| Compound | Space group | Method | Mean density of states in a window of roughly ±0.2 eV centred on E_F [states/eV per atom] |
|---|---|---|---|
| CoAg3Zn4 | P4/mmm | DFT-LDA | 0.330 |